First-principles data

formula & space group & method & result & observed \\
\hline
HfO7Ta2 & C2/c & r2SCAN+rVV10 & calculated density 9.39 g/cc; energy relative to competing phases 67 meV/atom; cohesive energy of the solid 7.62 eV per atom & - \\
Cs2SnZn & I4_1/amd & DFT (r2SCAN) & calculated density 4.19 g/cc; energy relative to competing phases 19 meV/atom; cohesive energy of the solid 1.75 eV per atom & - \\
CuMnS4 & P2_1/c & DFT (r2SCAN) & calculated density 3.98 g/cc; energy relative to competing phases 59 meV/atom; cohesive energy of the solid 3.61 eV per atom; electronic density of states at the Fermi level N(EF) 0.29 per eV per atom & - \\
TiMn3RuP4 & Cmcm & r2SCAN+rVV10 & calculated density 5.98 g/cc; energy relative to competing phases 147 meV/atom; cohesive energy of the solid 4.67 eV per atom; electronic density of states at the Fermi level N(EF) 0.56 per eV per atom & - \\
TiMoN2 & P63/mmc & DFT (r2SCAN) & calculated density 7.27 g/cc; energy relative to competing phases 125 meV/atom; cohesive energy of the solid 6.09 eV per atom; electronic density of states at the Fermi level N(EF) 0.43 per eV per atom & - \\
In2Ge2S3 & R3m & r2SCAN+rVV10 & calculated density 4.72 g/cc; energy relative to competing phases 48 meV/atom; cohesive energy of the solid 3.74 eV per atom & - \\
BaCa2O3 & C2/m & DFT (r2SCAN) & calculated density 4.59 g/cc; energy relative to competing phases 33 meV/atom; cohesive energy of the solid 5.49 eV per atom & - \\
trigonal Bi2Mg3 & - & r2SCAN+rVV10 & calculated density 5.91 g/cc; cohesive energy of the solid 2.42 eV per atom & density 5.94 g/cm³ (hexagonal) \\
Ba3P4Ru2 & P4_12_12 & DFT (r2SCAN) & calculated density 5.05 g/cc; energy relative to competing phases 273 meV/atom; cohesive energy of the solid 4.46 eV per atom; electronic density of states at the Fermi level N(EF) 0.46 per eV per atom & - \\
Hf4PtSi5 & C2/m & DFT (r2SCAN) & calculated density 10.60 g/cc; energy relative to competing phases 65 meV/atom; cohesive energy of the solid 6.24 eV per atom; electronic density of states at the Fermi level N(EF) 0.28 per eV per atom & - \\
Mg6As & P-1 & DFT (r2SCAN) & calculated density 2.28 g/cc; energy relative to competing phases 61 meV/atom; cohesive energy of the solid 2.10 eV per atom; electronic density of states at the Fermi level N(EF) 0.29 per eV per atom & - \\
O7Ta2W & P-1 & r2SCAN+rVV10 & calculated density 9.39 g/cc; energy relative to competing phases 55 meV/atom; cohesive energy of the solid 7.28 eV per atom & - \\
La4NiSb5 & P4/nmm & r2SCAN+rVV10 & calculated density 6.63 g/cc; energy relative to competing phases 39 meV/atom; cohesive energy of the solid 4.81 eV per atom; electronic density of states at the Fermi level N(EF) 0.26 per eV per atom & - \\
MgRu2Te5 & Imm2 & r2SCAN+rVV10 & calculated density 7.52 g/cc; energy relative to competing phases 257 meV/atom; cohesive energy of the solid 3.78 eV per atom; electronic density of states at the Fermi level N(EF) 0.19 per eV per atom & - \\
Nb2O5Sr2 & I4/mmm & DFT (r2SCAN) & calculated density 5.72 g/cc; electronic density of states at the Fermi level N(EF) 0.279 per eV per atom & - \\
CaMn3Ge & Pm & DFT (r2SCAN) & calculated density 4.35 g/cc; energy relative to competing phases 361 meV/atom; cohesive energy of the solid 3.14 eV per atom; electronic density of states at the Fermi level N(EF) 0.59 per eV per atom & - \\
Ga5Mn2Nb & P4/mmm & DFT (r2SCAN) & calculated density 7.76 g/cc; energy relative to competing phases 45 meV/atom; cohesive energy of the solid 3.63 eV per atom; electronic density of states at the Fermi level N(EF) 0.35 per eV per atom & - \\
Li2MgAs2 & Cm & r2SCAN+rVV10 & calculated density 3.46 g/cc; energy relative to competing phases 83 meV/atom; cohesive energy of the solid 2.91 eV per atom; electronic density of states at the Fermi level N(EF) 0.11 per eV per atom & - \\
MgZr2Fe2 & P4/mbm & DFT (r2SCAN) & calculated density 5.80 g/cc; energy relative to competing phases 149 meV/atom; cohesive energy of the solid 4.46 eV per atom; electronic density of states at the Fermi level N(EF) 0.89 per eV per atom & - \\
O6SrTaV & P2_1/c & DFT (r2SCAN) & calculated density 5.39 g/cc; cohesive energy of the solid 6.56 eV per atom & - \\
BaMnSc2S5 & P63/mmc & DFT (r2SCAN) & calculated density 3.32 g/cc; energy relative to competing phases 244 meV/atom; cohesive energy of the solid 4.93 eV per atom; electronic density of states at the Fermi level N(EF) 0.15 per eV per atom & - \\
Mo5NiP2 & Ima2 & r2SCAN+rVV10 & calculated density 9.09 g/cc; energy relative to competing phases 102 meV/atom; cohesive energy of the solid 5.56 eV per atom; electronic density of states at the Fermi level N(EF) 0.80 per eV per atom & - \\
AsFeNbNi & Pmm2 & r2SCAN+rVV10 & calculated density 8.24 g/cc; energy relative to competing phases 108 meV/atom; cohesive energy of the solid 5.28 eV per atom; electronic density of states at the Fermi level N(EF) 0.49 per eV per atom & - \\
Fe4O9W2 & Cc & r2SCAN+U & calculated density 7.25 g/cc; energy relative to competing phases 86 meV/atom & - \\
Sn3SbAs & R-3m & r2SCAN+rVV10 & calculated density 6.30 g/cc; energy relative to competing phases 61 meV/atom; cohesive energy of the solid 3.24 eV per atom; electronic density of states at the Fermi level N(EF) 0.16 per eV per atom & - \\
NNi6Y3 & Pm & DFT (r2SCAN) & calculated density 7.13 g/cc; energy relative to competing phases 79 meV/atom; cohesive energy of the solid 5.10 eV per atom; electronic density of states at the Fermi level N(EF) 0.62 per eV per atom & - \\
Y2PtO5 & Cc & DFT (r2SCAN) & calculated density 7.23 g/cc; energy relative to competing phases 198 meV/atom; cohesive energy of the solid 6.07 eV per atom & - \\
BaS2Sn2 & P-3m1 & r2SCAN+rVV10 & calculated density 4.24 g/cc; energy relative to competing phases 97 meV/atom; cohesive energy of the solid 4.19 eV per atom; electronic density of states at the Fermi level N(EF) 0.02 per eV per atom & - \\
Ag2Ta2Se5 & P21/m & r2SCAN+rVV10 & calculated density 8.05 g/cc; energy relative to competing phases 19 meV/atom; cohesive energy of the solid 4.71 eV per atom & - \\
CaMn3Sc5 & P1 & DFT (r2SCAN) & calculated density 3.27 g/cc; energy relative to competing phases 122 meV/atom; cohesive energy of the solid 3.49 eV per atom; electronic density of states at the Fermi level N(EF) 0.95 per eV per atom & - \\
MgScNb3VN6 & P6322 & DFT-PBEsol & calculated density 6.66 g/cc; electronic density of states at the Fermi level N(EF) 0.35 per eV per atom & - \\
Ti2SiO6 & P42/mcm & DFT (r2SCAN) & calculated density 2.81 g/cc; energy relative to competing phases 187 meV/atom; cohesive energy of the solid 6.49 eV per atom & - \\